crystal; symmetry; case; theory; remark; result
pair of neutral H and Nb atoms in vacuum; -; most stable electronic state found, plus sign indicates excess positive charge on the Nb side; scalar-relativistic r2SCAN; -; "dipole moment (0.6 Å apart) 0.42 D; dipole moment (0.7 Å apart) 0.56 D; dipole moment (0.8 Å apart) 0.70 D; dipole moment (0.9 Å apart) 0.84 D; dipole moment (1 Å apart) 0.96 D; dipole moment (1.1 Å apart) 1.07 D"
wurtzite-structure GaN with 8.33% of its cation sites occupied by Y; -; (0001) film, -1% biaxial strain, Ga44Y4N48 SQS cell, homogeneous polarization switching via the h-BN-like structure; LDA; -; spontaneous polarization (half the charge switched along c) 134.1 μC/cm²
gas-phase dissociative ionization e⁻ + AsH2Ph → AsHPh⁺ + H + 2 e⁻; -; -; r2SCAN-D4//ωB97X-D3(BJ); not checked against measurements; thermochemical threshold energy at 0 K 10.50 eV
CH3OH(ads) → CH2OH(ads) + H(ads) on Mo(110) at a F precoverage of 10.7 nm⁻²; -; surface cell area 1.12 nm²; harmonic transition-state theory on rev-vdW-DF2; "this method missed its lab check on clean surfaces' barriers; the layer rearranges into a higher form than its reference, and a lower one may exist; the layer has a lower arrangement that the search missed; the barrier may be too high, as the path starts above the reactants' lowest state; counts from the reactant's rearranged layer; the top may be too high, as its layer is in a higher form than the reactant's"; log10 of the backward rate constant in s⁻¹ (300 °C, per site at unit coverages) 3.5
wurtzite-type ZnO(10-10), clean surface; -; reaction Zn* + TiF4(g) → [1 Ti in Zn's place, with 2 F adsorbed]* + ZnF2(g) at a top Zn atom (originally bonded to 3 O), 1.34 nm² surface cell; rev-vdW-DF2//r2SCAN+rVV10; not checked against measurements; reaction energy of the conversion 0.08 eV
low-density amorphous InGaZnO4 (4.75 g/cm³); -; O atom (bonded to 1 Ga and 2 Zn at 1.86 to 1.96 Å), defect-free, melt-quenched sample 2; r²SCAN; "such values missed their lab check; a learned potential made the glass"; "quadrupole coupling C_Q of ¹⁷O 4.50 MHz; field-gradient asymmetry η 0.42"
TS3 (aqueous Si–O cleavage by HF2⁻, Si(OSiH3)3-OSiH3 cluster model of SiO2); -; "3 further explicit waters, etchant at 1 mol/L, associative path; at this point: Si-O breaks"; ωB97M-V/SMD//B3LYP-D4; -; "Si-O Wiberg bond order (bond to the leaving group) 0.22; intrinsic atomic orbital charge on the central Si 1.94 e; intrinsic atomic orbital charge on the leaving O -0.88 e"
3.0×10²¹ cm⁻³ Al-doped SiC (polytype 4H, P63mc, Si-site dopant fraction 6.25%); -; periodic array of neutral dopants, site beside 4 C (hexagonal), at the undoped r2SCAN lattice, a competing form, moved to the site beside 4 C (quasi-cubic), site symmetry 3m; r²SCAN; not checked against measurements; "energy relative to the preferred form with site symmetry 3m 0.01 eV; mean nearest-neighbor distance of Al 1.966 Å; shortest nearest-neighbor distance of Al 1.952 Å; longest nearest-neighbor distance of Al 1.970 Å; displacement of Al from the lattice site 0.02 Å"
two-dimensional GeSe monolayer with the SnS-type lattice; -; at -2% strain along the zigzag axis with the other axis held, uniform polarization reversal at fixed lattice; LDA; not checked against measurements; switching barrier 24.99 meV per 4-atom cell
In-Ga-Zn oxide (amorphous, 2:1:2 metal atomic ratio); -; "O atom (bonded to 1 Ga and 3 Zn; 3.50 Å from the defect) at interstitial H (charge -1; as H on metal; nearest metals Zn at 1.6 Å, Zn at 1.7 Å, Ga at 2.8 Å, Zn at 3.3 Å and Ga at 3.3 Å)"; HSE06 on r2SCAN geometries; "such values missed their lab check; a learned potential made the glass; usually not the lowest form at this charge"; quadrupole coupling C_Q of ¹⁷O 4.06 MHz
unsupported 12-cation-layer slab model of the (10-10) surface of α-Al2O3 (corundum, R-3c); -; indexed using lattice constants 4.8 × 4.8 × 13.0 Å, uncoated, variable-cell relaxation in plane, as-cut area basis; PBEsol on r2SCAN+rVV10 geometries; not checked against measurements; "surface energy (mean of both faces) 2.29 J/m²; energy relative to the bulk α (corundum, R-3c) phase 366.7 meV per cation; magnitude of the difference between its faces' vacuum levels 0.00 eV"
gas-phase reaction LaEt3 + NH3 → LaEt2(NH2) + C2H6; -; -; r2SCAN-D4//PBE0-D3(BJ); "not checked against measurements; the reactants first form a complex; the barrier from the reactants' complex may be much higher"; activation enthalpy at 298 K (one step, from separated reactants) -33.3 kJ/mol
gaseous Al(OAc)3; -; name: tris(acetato)aluminium; r2SCAN-D4//ωB97X-D3(BJ); "not checked against measurements; the ion is at best metastable"; "adiabatic electron affinity (the anion is rearranged) -0.45 eV; anion vertical detachment energy (the anion is rearranged) 2.22 eV"
the gas-phase dissociative ionization e⁻ + SiOCl → SiO⁺ + Cl + 2 e⁻; -; -; B2GP-PLYP-D3(BJ)//ωB97X-D3(BJ); not checked against measurements; thermochemical threshold energy at 0 K 13.44 eV
gaseous Mo(SiH3O)(OH)Br2; -; -; PBE0-D3(BJ)//ωB97X-D3(BJ); the singlet is spin-contaminated, so the true gap may be twice this; energy of the singlet relative to the triplet 34.3 kJ/mol
MoP (molybdenum phosphide); P-6m2, #187; isolated 0.8 nm thick (0001) slab, 5 atomic planes, top and bottom surfaces terminated by molybdenum; RPBE on rescaled r2SCAN geometries; this method missed its lab check on elements' work functions; work function 3.95 eV
amorphous Si3N4, surface groups: 4.3 NH2/nm² + 4.3 NH/nm²; -; reaction N-H* + Zr(NMe2)4 → N-Zr(NMe2)3* + HNMe2 (Zr(NMe2)4 = tetrakis(dimethylamido)zirconium), 1.16 nm² supercell; ωB97M-V//r2SCAN+rVV10; "not checked against measurements; includes a surface proton's move; its edge-sharing tetrahedra may be unusually reactive; one patch of a glass that a learned potential made; the slab has a lower form"; "reaction energy (from the separated reactants to the adsorbed products) -1.17 eV; reaction energy (from the separated reactants to the separated products) -0.46 eV; reaction energy (from the separated reactants to the separated products, with the surface annealed) -1.25 eV; desorption energy of the gaseous product 0.71 eV"
Si(100)-(2×1), with one H on each dimer atom; -; "etch step (*Si)2(*SiH)CH + HCl(g) → (*Si)(*SiH)CH2 + *SiCl (HCl breaking the C-Si back bond; C in place of the reacting Si atom), 1.18 nm² cell"; r2SCAN+rVV10; its k-points omit Γ, so the gap may be too wide; "highest occupied level of the slab (before the step, relative to vacuum) -5.20 eV; lowest unoccupied level of the slab (before the step, relative to vacuum) -3.55 eV"
Sb-doped 3C-SiC (F-43m) with 3.12% of the C sites substituted (1.5×10²¹ cm⁻³); -; neutral dopants on a regular lattice, r2SCAN cell of the dopant-free crystal, SOC off; r²SCAN; the same calculation in HSE06 missed its lab check; computed change in the band gap on doping (between the host-like band edges) -0.519 eV
pair of neutral Se and La atoms in vacuum; -; lowest-energy electronic solution found, vs. two non-interacting atoms; scalar-relativistic r2SCAN; not checked against measurements; "interaction energy (0.3 Å apart) 11101.4 eV; interaction energy (0.35 Å apart) 7540.7 eV; interaction energy (0.4 Å apart) 5169.1 eV; interaction energy (0.45 Å apart) 3648.3 eV; interaction energy (0.5 Å apart) 2668.1 eV; interaction energy (0.6 Å apart) 1530.2 eV"
reaction Al(acac)(CH3)2* → Al(CH3)2* + acac* on Ru(0001); -; acac: acetylacetonate; harmonic transition-state theory on optB88-vdW//rev-vdW-DF2; "the same calculation in rev-vdW-DF2 missed its lab check on barriers; only an estimate, as no saddle converged; further bonds break past the saddle"; "log10 of the backward rate constant in s⁻¹ (300 °C, per site at unit coverages) 10.1; log10 of the reaction probability per collision from the gas (300 °C) 0.0"
ZnEt2 adsorbed on bare β-Mo2N(001); -; coverage 0.69 × 10¹⁴ cm⁻², molecular state; r2SCAN+rVV10; "the surface is metastable, as it has a lower form; at best metastable, as a reacted form is lower in r2SCAN+rVV10"; "shortest bond from adsorbate Zn to surface Mo 2.62 Å; shortest bond from adsorbate C to surface Mo 2.57 Å; largest change in Zn-C bond length on adsorption 0.105 Å; largest change in C-H bond length on adsorption 0.018 Å"
α-cristobalite SiO2(101) surface with 4.9 single silanol groups per nm²; -; band of the antisymmetric Mo-Cl stretch of Cl bonded to Mo (one mode per cell) at the reacting site after the step O-MoCl4* + H2O + H2O → O-MoCl3(OH)* + HCl + H2O (earlier: MoCl5 binds at O-H and loses Cl as HCl), cell area 1.6 nm²; rev-vdW-DF2; "not checked against measurements; the product may have lower forms; less sure, as it couples to atoms that were held"; infrared intensity (per cell, field normal to the surface) 0.6 km/mol
an O vacancy with added H and F near the interface of amorphous HfO2 on amorphous InGaZn4O7; -; 0.2 Å into the amorphous HfO2 from interface 1; HISS; "one site in one model; the defect moves or rebonds away from this site; a lower structure may be missing; includes a wider rearrangement of the stack; not checked against measurements"; "binding energy (positive if bound) relative to a free H atom and a free F atom (charge +2 before and after) 7.36 eV; binding energy (positive if bound) relative to a free H atom and a free F atom (Fermi level at the VBM of amorphous InGaZn4O7) 7.36 eV; binding energy (positive if bound) relative to a free H atom and a free F atom (Fermi level at mid-gap of amorphous InGaZn4O7) 7.36 eV; binding energy (positive if bound) relative to a free H atom and a free F atom (Fermi level at the CBM of amorphous InGaZn4O7) 7.36 eV"
otherwise H-covered Si(001) with a (2×1) reconstruction; -; "reaction SiH3Cl(g) → SiH3* + Cl* (dissociative adsorption; SiH3 goes to the Ge atom and Cl to the Si atom) at neighbouring atoms of two dimers in one row (bare Si and bare Ge), 2.36 nm² surface cell"; transition-state theory on HSE06-D3(BJ)//r2SCAN+rVV10; r2SCAN+rVV10 missed its lab check on barriers; "log10 of the rate of crossing the barrier in s⁻¹ (from the gas at 1 Torr, per free site, 400 °C) 4.2; log10 of the rate of crossing the barrier in s⁻¹ (from the gas at 1 Torr, per free site, 600 °C) 3.7; log10 of the rate of crossing the barrier in s⁻¹ (from the gas at 1 Torr, per free site, 800 °C) 3.5; log10 of the rate of crossing the barrier in s⁻¹ (from the gas at 1 Torr, per free site, 1000 °C) 3.4; log10 of the rate constant of crossing the barrier in s⁻¹ (from the adsorbed state, 400 °C) 10.5; log10 of the rate constant of crossing the barrier in s⁻¹ (from the adsorbed state, 600 °C) 11.0"
transformation of CH3C(O)OOH plus Ge(OH)3(SnH3) into CH3COOH plus Ge(OH)3(OSnH3) under aqueous conditions; -; 1 M undissociated species in pure water, implicit solvent only; LC-ωPBE-D3(BJ)/SMD//B3LYP-D4; checked against only a few measurements; Gibbs energy of reaction at 25 °C -361.1 kJ/mol
4H-SiC; P63mc; Cu on Si's site, on the hexagonal site of Si, net spin 1 μB at charge -2 and 0 μB at charge -3; DD-r2SCAN; such values missed their lab check; emission width at 0 K (hole capture at charge -3) 0.36 eV
bare W(110); -; "reaction SiMe3* → SiMe2* + Me* (further dissociation; following SiMe3(NMe2) → SiMe3* + NMe2*; the grafted Si is bonded to three W of the surface), 1.13 nm² cell"; r2SCAN+rVV10; -; "Bader charge of the reacting W atom at the transition state 0.29 e; Bader charge of the reacting Si atom at the transition state 1.41 e; Bader charge of the reacting C atom at the transition state -0.47 e"
baddeleyite-type hafnium oxide; -; pair made of S substituting for O and H at an interstitial site, charge -1, at a 3-fold site of O, C1 symmetry, atom: the defect's H, with 2 Hf and 2 O as neighbours; r²SCAN; -; "single-atom (Einstein) wavenumber (stiffest axis, with all other atoms held) 1602 cm-1; single-atom (Einstein) wavenumber (middle axis, with all other atoms held) 1192 cm-1; single-atom (Einstein) wavenumber (softest axis, with all other atoms held) 904 cm-1"
the gas-phase dissociation CHFBr → CFBr + H; -; -; B2GP-PLYP-D3(BJ)//ωB97X-D3(BJ); not checked against measurements; bond dissociation energy at 0 K 3.30 eV
amorphous sp² network of BN; -; reaction B-N + HF → B-F + H-N of one molecule with one B-N bond, single typical site: bond length 1.44 Å, B under attack with 3 N neighbors, departing N with 3 B neighbors and angles to the bond of 104° and 120°; r2SCAN+rVV10; "the glass is a bond-switching model; the molecule falls apart with no barrier"; computed gap of the cell at Γ (in the product) 2.84 eV
H-covered diamond(001)-2×1; -; reaction CH3(g) + H* → CH4(g) (abstraction by a radical) at a surface C atom, 1.01 nm² cell; transition-state theory on rev-vdW-DF2//r2SCAN+rVV10; r2SCAN+rVV10 missed its lab check on barriers; "log10 of the rate of crossing the barrier in s⁻¹ (from the gas at 1 Torr, per free site, 700 °C) 2.7; log10 of the rate of crossing the barrier in s⁻¹ (from the gas at 1 Torr, per free site, 900 °C) 3.0; log10 of the rate of crossing the barrier in s⁻¹ (from the gas at 1 Torr, per free site, 1100 °C) 3.2"